Simulation summary

| Compound | Case | Theory | Total number of gauche linkages in the tails [per cell] | Average number of bonds between adsorbate and surface, N_b [per molecule] | Average C(molecule)–Cu(surface) bond distance [Å] |
|---|---|---|---|---|---|
| bare Cu(100) | ordered monolayer of the alkyne C10H18 (R-C≡CH → RCC* + ½ H2, R = octyl), 5.26 molecules per nm², 2 per cell | rev-vdW-DF2 | 0 | 5.5 | 2.13 |